First-principles data

formula  symmetry  system  functional  remark  result
InP (F-43m) with S on 1.56% of the P sites (3.1×10²⁰ cm⁻³)  -  periodic array of neutral dopants, at the undoped r2SCAN+rVV10 lattice, no spin-orbit coupling  LAK on r2SCAN geometries  the same calculation in HSE06 missed its lab check; the sampled k-points may miss some valleys  rise of the absorption edge (undoped host with as many electrons in jellium) 0.806 eV; optical effective mass (undoped host with as many electrons in jellium) 0.280 m_e; unscreened plasma energy (undoped host with as many electrons in jellium) 1.23 eV
Gd-doped polar orthorhombic ZrO2 (Pca2₁) with Gd on 18.8% of cation sites and charge-compensating vacancies on 4.69% of O sites  -  unstressed, one Zr26Gd6O61 special quasi-random structure, single-domain, long axis labelled 1, positive 3 along the polarization relative to the fluorite parent phase  GGA-PBEsol  not checked against measurements; the polar phase is strongly distorted; a more distorted form of the stress-free polar phase is lower; linear only in small strains  piezoelectric constant e31 0.40 C/m²; piezoelectric constant e32 -0.28 C/m²; piezoelectric constant e15 0.19 C/m²; piezoelectric constant e24 0.80 C/m²
Ir_6 supported on CH3-passivated Si(111), every top-layer Si atom capped by a single CH3  -  lowest-energy structure found, unreacted with the surface  GGA-PBEsol  the same calculation in r2SCAN+rVV10 missed its lab check; may include a change of the surface itself; a larger cell may hold a lower, longer shape; rests on an intact structure that is metastable against reacting with the surface; a cluster changed between flat and heaped in this method; the flat form isn't level  energy per atom relative to the bulk metal 3.42 eV; binding energy per atom against free atoms (positive if bound) 4.95 eV; energy to split into adsorbed clusters of 4 and 2 atoms 5.58 eV; energy to split into adsorbed clusters of 3 and 3 atoms 6.18 eV
a-SiBCN (8 at.% H, Si28B24N54C8H10 supercell)  -  one H2O molecule, at the bottleneck in one glass model, encircled by 4 Si, 5 B and 9 N atoms, centred 1.78 Å from the closest atom of the undistorted host, tightest contact 1.86 Å from guest O to host H  transition-state theory on r2SCAN+rVV10  not checked against measurements; the glass is a bond-switching model; may hold only below about 10^-3 Pa; for the intact gas, which may also react with the glass; a lower path may be missing; uncertain by an order of magnitude or more; a real film may be far more permeable  log10 of the permeability in mol/(m s Pa) (that cell's, dilute gas, 25 °C) -13.3
a-Al2O3 (7.2 F/nm²)  -  surface Al atom (bonded to F and 4 O, and to N of the adsorbate; 1.7 Å below the adsorbate-free surface's top heavy atom) beside intact adsorbed N2H4, surface concentration Γ = 0.90 nm⁻²  HSE06 ΔSCF on r2SCAN+rVV10 geometries  its lab check passed, but had no case like this; one small patch, and a learned potential made the glass; the surface is metastable, as it has a lower form  core-level Al 2p3/2 binding-energy shift (relative to the substrate's own line) 0.48 eV
t-Hf0.25Zr0.75O2 (space group P42/nmc) with uncompensated vacancies on 6.25% of the O sublattice  -  cell and ions relaxed to zero stress, single Zr24Hf8O60 SQS cell  DFT-LDA  the same calculation in r2SCAN+rVV10 missed its lab check  energy relative to the polar Pca21 phase 13.7 meV per formula unit
SiO2(101) surface in the α-cristobalite phase with a silanol number of 4.9 OH/nm² (single silanols)  -  etch step (*O)3ZrF + HCl(g) → (*O)2ZrClF···*OH (HCl adding across the Zr-O back bond; Zr in place of the reacting Si atom), cell area 1.63 nm²  r2SCAN+rVV10  charges from the smooth valence density  Bader charge of the reacting Zr atom at the transition state 2.67 e; Bader charge of the reacting O atom at the transition state -1.46 e; Bader charge of the reacting Cl atom at the transition state -0.49 e; Bader charge of the reacting H atom at the transition state 0.46 e
PtSiZr  Pnma  DFT-r2SCAN optimised structure, b0 < a0 < c0  r2SCAN + spin-orbit coupling + Boltzmann transport with a constant mean free path  not checked against measurements; its Fermi surface is small, so slight doping could change this greatly  transverse orbital magnetoresistance Δρ/ρ (averaged over three axes, with field times mean free path at 100 T nm) 5.0 %; transverse orbital magnetoresistance Δρ/ρ (averaged over three axes, with field times mean free path at 1000 T nm) 160 %; longitudinal orbital magnetoresistance Δρ/ρ (averaged over three axes, with field times mean free path at 100 T nm) 0.85 %; longitudinal orbital magnetoresistance Δρ/ρ (averaged over three axes, with field times mean free path at 1000 T nm) 11 %
Mg-doped polar orthorhombic HfO2 (Pca2₁) with Mg on 3.12% of cation sites and charge-compensating vacancies on 1.56% of O sites  -  lattice-matched to the polar phase's (001) plane under -3% biaxial strain, own minimum-energy orientation, cation disorder from a single Hf31MgO63 SQS  HSE06 on r2SCAN+rVV10 geometries  not checked against measurements  highest filled level relative to the polar Pca21 film's (aligned at the anions) -0.10 eV; lowest empty level relative to the polar Pca21 film's (aligned at the anions) -0.09 eV
monoclinic zirconium dioxide  P21/c  Zr_{i} center, charge +1, spin 1/2, about C1 symmetry, nucleus: Zr with 7 O at 2.13 to 2.44 Å and 2 Zr at 2.57 to 2.76 Å, part of the defect and with the most spin  HSE06 hybrid DFT  hardly checked against measurements for such a metal; the orbital term is left out, and may be large; the isotropic part lacks core polarization  axial ⁹¹Zr hyperfine coupling b (A∥ = a + 2b) -18.4 MHz
ZrN(100)-supported Au_3 cluster (bare support)  -  lowest-energy structure found, unreacted with the surface  r2SCAN+rVV10  this method missed its lab check  binding energy per atom against isolated adatoms (positive if bound) 0.06 eV; energy per atom relative to the bulk metal 0.25 eV; binding energy per atom against free atoms (positive if bound) 3.57 eV
low-density non-crystalline InGaZnO4 (mass density 4.75 g/cm³)  -  O vacancy (charge +1; the missing O was bonded to 3 In; nearest metals In at 2.2 Å, In at 2.3 Å, In at 3.0 Å, Zn at 3.2 Å and In at 3.7 Å)  LAK on r2SCAN geometries  not checked against measurements; a learned potential made the glass; this form is never the stable one in HSE06  standard deviation of the whole ESR pattern from In, Ga and H hyperfine splittings 244.0 mT; standard deviation of the whole ESR pattern from In, Ga and H hyperfine splittings (without the nucleus that adds most) 154.0 mT; participation ratio of the spin (as a share of a cell of about 170 atoms) 0.074
amorphous HfO2 with 6.7 OH/nm²  -  reaction Hf(NMe2)4 → HfC8H24N4(H)* (in which the surface's O-H bond parts, with what it took from the surface in brackets; Hf(NMe2)4 = tetrakis(dimethylamido)hafnium) at a full inhibitor layer of trimethoxy(phenyl)silane (bound by SiPh(OMe)3 + H* → SiC8H11O2* + CH4O; 2.5 per nm²), surface cell area 1.19 nm²  r2SCAN+rVV10  not checked against measurements; a surface atom is drawn up, over an unknown barrier; an unconfirmed saddle; one patch of a glass that a learned potential made  transition-state energy (relative to the separated reactants) 0.77 eV; activation barrier (from the adsorbed state) 1.63 eV; shift of the transition-state energy by the inhibitor (inhibited less uninhibited surface, each at its best site) 3.22 eV
H3PO4-mediated Si–N bond hydrolysis in Si(NH2)3–N(CH3)SiH3 (SiCN cluster model) in water  -  3 extra explicit H2O, [etchant] = 1 M, associative pathway  ωB97M-V/SMD//B3LYP-D4  this method missed its lab check  Gibbs energy of the reactant complex relative to the separated reactants (25 °C) -21.3 kJ/mol; Gibbs energy of the first intermediate relative to the separated reactants (adduct, 25 °C) -29.6 kJ/mol; Gibbs energy of the second transition state relative to the separated reactants (2 H transfers, 25 °C) -14.3 kJ/mol; Gibbs energy of the second intermediate relative to the separated reactants (adduct, 25 °C) -67.3 kJ/mol; Gibbs energy of the third transition state relative to the separated reactants (2 H transfers, 25 °C) -24.9 kJ/mol; Gibbs energy of the third intermediate relative to the separated reactants (adduct, 25 °C) -33.3 kJ/mol
homogeneous gas reaction GeH4 + SiCl2 → GeH3SiHCl2 (bond insertion)  -  -  PBE0-D3(BJ)//ωB97X-D3(BJ)  the same calculation in ωB97M-V missed its lab check on activation energies  activation enthalpy at 298 K (from separated reactants, singlet path) 61.8 kJ/mol
the bcc W(110) / D023 Al3Zr(114) junction  -  listed from the bottom up, matched at 16:2 surface cells, strained by up to 1.6%, each crystal's close-packed rows turned from the last one's by 15°  r2SCAN meta-GGA  this method missed its lab check; an idealized interface  work of adhesion (between the lower W and the upper Al3Zr) 3.82 J/m²
β-gallium(III) oxide  -  Vac_{O}-Vac_{O} pair, on O bonded to 3 Ga at 1.91 Å on average and O bonded to 3 Ga at 1.87 Å on average, magnetization 1 μB per cell at charge +3 and 0 μB per cell at charge +2, not the lowest-energy form at charge +3  r2SCAN meta-GGA  one charge is never the lowest (negative U); the pair isn't bound at some charges; one charge would lose its carrier to a band; this method missed its lab check  transition level above valence band (+3/+2) -0.01 eV; transition level below conduction band (+3/+2) 3.03 eV
single Ru adatom at an A step (with a square microfacet), with Ag in every third site of its edge, of Ru(0001)  -  -  r2SCAN+rVV10  this method missed its lab check on barriers; the adatom is metastable, as it's lower once it enters or rearranges the surface; the program warned about an electronic state; the slab's magnetism may be an artefact; the added element's arrangement is assumed  hopping barrier on the upper terrace 0.741 eV; barrier for descending the step by a hop, from its upper edge 0.828 eV; Ehrlich-Schwoebel barrier by a hop (descent saddle less terrace saddle) 0.532 eV; barrier for descending the step by exchange, from its upper edge 0.394 eV; Ehrlich-Schwoebel barrier by exchange (descent saddle less terrace saddle) 0.098 eV
4H-silicon carbide  -  Vac_{C}-As_{Si} pair, 4H polytype, charge +2, spin 1/2, on the hexagonal site of C and the hexagonal site of Si, about C3v symmetry, nucleus: C with 3 Si at 1.89 to 1.90 Å and 1 As at 1.95 Å, 1.95 Å from the atom with the most spin, mean of 3 alike  HSE06 hybrid DFT  -  principal ¹³C hyperfine value (smallest in size) 9.28 MHz; principal ¹³C hyperfine value (middle in size) 9.46 MHz; principal ¹³C hyperfine value (largest in size) 24.6 MHz; core-polarization part of the isotropic ¹³C hyperfine coupling -4.92 MHz
gas-phase dissociation GaMe2(NHMe) → GaMe(NHMe) + CH3  -  -  ωB97M-V//ωB97X-D3(BJ)  not checked against measurements  bond dissociation energy at 0 K 3.29 eV
Br-covered Cu(111) at a coverage of 18.2 Br atoms/nm², starting from the clean surface  -  removal of one surface atom as CuBr2(g), 0.66 nm² supercell  RPBE//r2SCAN+rVV10  not checked against measurements; a rebuilt layer, which a real surface needn't reach; an upper bound  removal energy (at the easiest site found, with any ligands taken from the surface) -0.76 eV
amorphous oxide with a metal composition of In:Ga:Zn = 1:2:1  -  Zn atom (neighbours O at 1.90, 1.91 and 2.17 Å; H at 1.70 Å; nearest metal In at 3.11 Å; 1.7 Å from the defect) at an O vacancy holding two H (charge +2; as one H on metal and a hydroxyl; the missing O was bonded to 1 In, 2 Ga and 1 Zn; nearest metals Zn at 1.8 Å, In at 2.0 Å, Ga at 2.4 Å, Ga at 2.8 Å and Ga at 3.2 Å)  HSE06 on r2SCAN geometries  such values missed their lab check; a learned potential made the glass; includes a lasting rearrangement of the glass  quadrupole coupling C_Q of ⁶⁷Zn -27.7 MHz; field-gradient asymmetry η 0.74
gaseous Fe(C4H6)(CO)2  -  name: (butadiene)dicarbonyliron  ωB97M-V//ωB97X-D3(BJ)  a ground state's spin is unsure; spin-contaminated  change in the anion's energy on relaxing from the neutral's geometry -0.40 eV
bare Si(100), with buckled dimers (p(2×2)) versus amorphous Si2N2O with 1.7 NH2, 3.4 OH and 3.4 NH per nm²  -  initial uptake of SiH3Cl with no inhibitor, precursor at 10 Pa  transition-state theory on rev-vdW-DF2//r2SCAN+rVV10 (no better than guessing on published processes)  this method missed its lab check on sticking probabilities; first steps on ideal surfaces, not a film's selectivity; one patch of a glass that a learned potential made; the limits are for a further step that takes 1 s or no time; the slab has a lower form; this approach missed its lab check on selectivity  lower limit of log10 of the uptake rate on bare Si over that on Si2N2O (600 °C) 2.4; upper limit of log10 of the uptake rate on bare Si over that on Si2N2O (600 °C) 3.6